When the reaction AcOH → OAc* + H* (by O-H scission; AcOH = acetic acid) on amorphous RuO2 film on Ru(0001) bearing 3.8 OH/nm² (model of the native oxide on Ru) (simulation cell cross-section 1.57 nm²) is calculated with rev-vdW-DF2//r2SCAN+rVV10 (remark: not checked against measurements; its electronic state is in doubt; one patch of a glass that a learned potential made), the reaction energy to the adsorbed products, relative to the separated reactants is -1.23 eV. We ran transition-state theory on HSE06-D3(BJ)//r2SCAN+rVV10 on the reaction [C2H3O2]* + Hf(MeCp)2Me2 → Me* + [C2H3O2]Hf(MeCp)2Me (Hf(MeCp)2Me2 = dimethylbis(methylcyclopentadienyl)hafnium) at a full inhibitor layer of acetic acid (bound by AcOH + NH2* → C2H3O2* + NH3; 4.3 per nm²) on NH2/NH-terminated amorphous Si3N4 (4.3 NH2/nm², 4.3 NH/nm²) (cell footprint 1.16 nm², gas pressure set to 10 Pa) (remark: not checked against measurements; an unconfirmed saddle; its edge-sharing tetrahedra may be unusually reactive; one patch of a glass that a learned potential made; the slab has a lower form; with estimated vibrations) and found that its base-10 logarithm of the per-site net rate in s⁻¹ at 150 °C, assuming no competing reactions is -23.4, its base-10 logarithm of the per-site net rate in s⁻¹ at 250 °C, assuming no competing reactions is -19.5 and its base-10 logarithm of the per-site net rate in s⁻¹ at 350 °C, assuming no competing reactions is -16.9. We ran r2SCAN-D4//ωB97X-D3(BJ) on NH2⁻ formation from gaseous TiF(NH2) by electron-induced ion-pair dissociation, leaving TiF⁺ (remark: not checked against measurements) and found that its thermochemical threshold at 0 K is 10.55 eV. We ran r2SCAN+rVV10 on the band of the symmetric Si-C stretch of CH3 bonded to Si (one mode per cell) at the reacting site after the step Si-H* + SiMe3(NMe2) → Si-SiMe3* + HNMe2 on Si(110) with a full monolayer of H in on-top sites (supercell cross-section 1.3 nm²) (remark: the product may have lower forms) and found that its harmonic vibrational frequency is 630 cm-1 and its ω_harm (D in place of H) is 567 cm-1.